Simulation summary

orthorhombic Pt1 Ru3 (Imm2) by DFT-PBEsol → density of states within about 0.2 eV of the Fermi level 1.060 states/eV per atom, mean Fermi velocity 3.959 10⁵ m/s
MnP-type nickel monosilicide(001) surface, 11.0 Å slab by RPBE → work function 4.14 eV; vs experiment: NiSi (Pnma): work function = 4.82 eV
trigonal As1 B1 In1 P1 (P3m1), neutral As-on-P antisite, 36 atoms/cell by DFT-PBEsol → density of states within about 0.4 eV of the Fermi level 0.112 states/eV per atom
monoclinic ordered ZnS0.75Se0.25(010) surface (Cm), 5.8 Å slab by DFT-PBEsol → surface energy 0.46 J/m2
monoclinic zirconium(IV) telluride (C2/m) by DFT (LDA) → volume 28.6 Å³/atom
RuIrCu6Al8 (Cmmm) by PW91 → density of states within about 0.4 eV of the Fermi level 0.297 states/eV per atom
trigonal ordered In0.5Ga0.25Al0.25Sb(11-20) surface (P3m1), 8.9 Å slab by DFT-PBEsol → surface energy 0.41 J/m2
Ba2InBi (Amm2), (110) surface, 7.2 Å film by revPBE → ionization energy 2.63 eV